Computed values

Q: What does HSE03 give for Al₂As₈Ga₅In (No. 8) (remark: doubtful: it includes the strain energy of another functional's geometry)?
A: The energy of mixing from In3Ga5As8 and Al3Ga5As8 in the Cm structure is 1.445 meV/atom.